Simulation summary

| formula | space group | functional | ΔE(VB1–VB2) [eV] |
|---|---|---|---|
| Tl2ErF5 | Immm | r2SCAN | 0.51 |
| AsMgNaO₄ | Pnma | r2SCAN | 0.00 |
| F₇FrTl₂ | Cmmm | r2SCAN | 0.00 |
| Li₃Se₈Sm₃Zr | R-3m | r2SCAN+rVV10 | 0.08 |
| Cl₈CsGa₂In | P-3 | r2SCAN+rVV10 | 1.32 |
| Ca3TeO6 | R3 | r2SCAN | 0.05 |
| C₁₆H₁₂CdN₆S₄ | P2₁/c | r2SCAN+rVV10 | 0.00 |
| Cs₃CuS₉Te | Cmce | r2SCAN+rVV10 | 0.00 |
| B₂CaS₄ | R-3 | r2SCAN | 0.00 |
| C₄Cl₂Cs₂N₄Pt | C2/c | r2SCAN | 0.00 |
| thallium bismuth selenide | R-3m | r2SCAN+rVV10 | 1.45 |
| AgBe₂Cl₆Na | C2/c | r2SCAN | 0.00 |
| Ac₂Na₃PmTe₆ | C2/m | r2SCAN+rVV10 | 0.00 |
| BrCl₆Rb₂Sb | P-1 | r2SCAN+rVV10 | 0.29 |
| AsBrK₄ | I4₁/amd | r2SCAN+rVV10 | 0.00 |
| Cu₂SSeTeZr | C2/m | r2SCAN | 0.22 |
| C₁₃H₁₀FNO | P2₁ | r2SCAN+rVV10 | 0.23 |
| F₆MgNi | R-3m | r2SCAN+U+rVV10 | 0.13 |
| Ga₂HgS₃Se | P1 | r2SCAN | 0.02 |
| Li6OCl4 | R-3c | r2SCAN | 0.45 |
| Ba₂LiN₄Tc | P2₁/m | r2SCAN | 0.00 |
| C₉H₁₀AgNO₂ | P2₁ | r2SCAN+rVV10 | 0.12 |
| Br₈CdK₃Na₃ | R-3m | r2SCAN+rVV10 | 0.00 |
| lanthanum hafnate pyrochlore | - | r2SCAN | 0.00 |